Cd4SeS3 (Pmn21), Li on Cd's site, site 2a at 0 0.16 0
functional: r²SCAN+rVV10 with HSE06 band edges
remark: further charges may be stable
no. of unpaired electrons for defect charge 0: 1
no. of unpaired electrons for defect charge -1: 0.00

rhombohedral LaOF (R-3m), O vacancy
functional: DD-RSH-CAM
remark: further charges may be stable
ε(2+/1+) − Ev: 4.67 eV
Ec − ε(2+/1+): 2.87 eV
ε(1+/0) − Ev: 5.68 eV
Ec − ε(1+/0): 1.86 eV

Ca5Ge3O11 (P-1), Ca(Ge), Wyckoff position 2i (0.45, 0.43, 0.27), at the chemical potential limit that most favours the defect
functional: r²SCAN with HSE06 band edges
remark: further charges may be stable
defect formation energy at mid-gap: 2.87 eV

inverse spinel magnesium gallate (Imma), V(Ga), crystallographic site 4a located at 0, 0, 0
functional: r²SCAN with HSE06 band edges
no. of unpaired electrons for defect charge -2: 1
no. of unpaired electrons for defect charge -3: 0.00

CaF10Ti2 (C2), (10-2) face, F termination above F and CaTi2F6
functional: r2SCAN
offset of occupied surface levels above the VB edge: 0.40 eV
energy of the lowest unoccupied surface state below the CBM: 0.34 eV
direction-averaged surface stress (tensile positive): -0.2 N/m

La4C2Br5 (Immm), (013) surface, ending in Br (out of LaBr2) over LaBr (out of La2Br), LaBr (out of LaBr2) and C
functional: r²SCAN+rVV10
WF: 3.66 eV

Cd3SSe2 (Cc), Se(Cd), under growth conditions most conducive to the defect, on the 4a site at (0.0, 0.24, 0.51)
functional: r²SCAN+rVV10 with HSE06 band edges
remark: further charges may be stable
defect formation energy at mid-gap: 1.64 eV

GeHgTe (P3m1), (10-10) face, a half-occupied layer of Ge termination above Te and, on the other side, a half-occupied layer of Ge termination above Hg
functional: r²SCAN+rVV10
average surface formation energy: 0.44 J/m^2
directionally averaged mean tensile surface stress f: 0.1 N/m

Cu2HgS4Si (Pmn2_1), V(Cu)^{0}, Cu-rich conditions
functional: r2SCAN
defect formation energy: 0.50 eV

BaFe4O7 (P6_3/m), (10-10) face, BaFe2O4 termination above Fe4O6
functional: r²SCAN+U
offset of occupied surface levels above the VB edge: 0.14 eV
energy of the lowest unoccupied surface state below the CBM: 0.12 eV
direction-averaged surface stress (tensile positive): 0.3 N/m

BeSe4Zn3 (I-42m), V(Zn), under growth conditions most conducive to the defect, on the 2a site at (0, 0, 0)
functional: r²SCAN with HSE06 band edges
energy of formation for net charge +2 with the electron chemical potential at the VBM: 1.54 eV
energy of formation for net charge -1 with the electron chemical potential at the VBM: 2.45 eV
energy of formation for net charge -2 with the electron chemical potential at the VBM: 3.55 eV

ordered MgTe0.25Se0.75 (R3m), (Mg_Te + Te_Mg) defect complex, charge: 0
functional: r²SCAN+rVV10
remark: ends as another defect, in which an exchanged atom lies far from the site that it was given
swap energy ΔE_swap for two nearby atoms: 6.64 eV

HgCd2S3 (Cmc21), (110) surface, ending in HgCdS2 over Cd2S2
functional: r²SCAN+rVV10
direction-averaged surface stress (tensile positive): 0.2 N/m

rock-salt lead telluride, Te(i)
functional: r²SCAN+rVV10 with HSE06 band edges
remark: further charges may be stable
zero-phonon line energy E_ZPL for capture of an electron by the defect with charge +2: 0.93 eV
relaxation energy for electron capture in charge state +2: 0.74 eV

Bi2CaO4 (C2/m), O(i), Δμ at the growth limit of lowest defect ΔHf
functional: r²SCAN with HSE06 band edges
energy of formation for net charge +2 with the electron chemical potential at the VBM: 0.17 eV
energy of formation for net charge +1 with the electron chemical potential at the VBM: 1.18 eV
energy of formation for net charge 0 with the electron chemical potential at the VBM: 1.65 eV
energy of formation for net charge -1 with the electron chemical potential at the VBM: 3.03 eV
energy of formation for net charge -2 with the electron chemical potential at the VBM: 4.52 eV

m-hafnium oxide, Sr(Hf)–Ba(Hf) center
functional: HSE06
remark: the host may rearrange around Ba_Hf–Sr_Hf(0); the host may rearrange around Ba_Hf(0); the host may rearrange around Sr_Hf(0)
pair binding energy (neutral defects, isolated defects minus complex): 1.79 eV

B2BeNa2O5 (C2/c), Li(Be)
functional: r²SCAN with HSE06 band edges
remark: further charges may be stable
no. of unpaired electrons for defect charge 0: 1
no. of unpaired electrons for defect charge -1: 0.00

CrOBr (Pmmn)
functional: r²SCAN+U+rVV10
exfoliation energy: 16.5 meV/Å²
exfoliation energy per atom: 35 meV/atom
monolayer IP: 6.33 eV
monolayer electron affinity χ: 4.66 eV

NbS4 (C2/c), small hole polaron
functional: r²SCAN+rVV10
remark: no self-trapped carrier was found
EST: 0.00 eV

Ba4O8RhSb (Cmmm)
functional: r²SCAN with HSE06 band edges
Fermi-level limit for hole doping measured upward from the top of the valence band: 0.85 eV
n-type Fermi-level limit below the conduction band edge: 0.08 eV

L12 CoPt3, Pt diffusion via vacancies, path: the easiest
functional: r²SCAN on a learned potential's paths
migration barrier: 1.41 eV

AgGaSSe (Cc), (010) face, S termination above Ga
functional: r2SCAN
outward displacement of the outermost S atoms relative to the slab centre: 0.30 angstrom

potassium lanthanum hexacyanoferrate(II) (P-31c), (10-12) face, N termination above N (out of C2N), 2 C (out of C2N) and N, from the bulk band edges
functional: r2SCAN
electron affinity (EA): 2.11 eV

TlBiS2 (R-3m), Sn on Bi's site
functional: r²SCAN+rVV10 with HSE06 band edges
ε(1+/1-) − Ev: 0.55 eV
Ec − ε(1+/1-): 0.28 eV

ordered Mg0.5Zn0.5O (Pmc2_1), Zn(i)
functional: HSE06
remark: further charges may be stable
ε(2+/1+) − Ev: 3.37 eV
Ec − ε(2+/1+): 0.49 eV

Fe3Ni2 (Immm), (015) surface, ending in Fe3Ni2 over Fe3Ni2
functional: r2SCAN
WF: 4.79 eV

Ba4Hf3S10 (I4/mmm), (001) face, S termination above Ba
functional: r²SCAN+rVV10
surface energy γ: 0.46 J/m^2

Al2CS (I-42d), C on S's site
functional: r²SCAN with HSE06 band edges
remark: further charges may be stable
zero-phonon line for hole capture in charge state -2: 1.61 eV
lattice relaxation energy for hole capture by the -2 charge state: 0.42 eV
⟨ħω⟩ (h⁺ capture, initial q = -2): 47 meV
lower bound on the Huang–Rhys factor S for hole capture in charge state -2: 8.9
classical NMP hole-capture barrier (initial charge state -2): 0.83 eV
emission peak energy for radiative hole capture in charge state -2: 1.19 eV

platinum tetrafluoride (Fdd2), O(F), at (0.12, 0.09, 0.26) on the 16b Wyckoff position
functional: r²SCAN with HSE06 band edges
no. of unpaired electrons for defect charge +1: 0.00
no. of unpaired electrons for defect charge 0: 1
no. of unpaired electrons for defect charge -1: 0.00

CdCsErTe3 (Cmcm), Mg(Er)
functional: r²SCAN+rVV10 with HSE06 band edges
remark: further charges may be stable
number of unpaired electrons outside 4f shells in charge state 0: 1
number of unpaired electrons outside 4f shells in charge state -1: 0.00

O3SrZn2 (Immm), F(O), Wyckoff position 2c at (0.5, 0.5, 0), growth conditions giving the defect its lowest formation energy
functional: r²SCAN with HSE06 band edges
defect formation energy at mid-gap: 0.21 eV

alpha-alumina (R-3c), Ge(Al)–Cl(O) center
functional: r2SCAN
remark: the host may rearrange around Cl_O(-1)
pair binding energy (Cl(O)^{1-} + Ge(Al)^{1-} → (Cl(O)-Ge(Al))^{2-}, isolated defects minus complex): 2.36 eV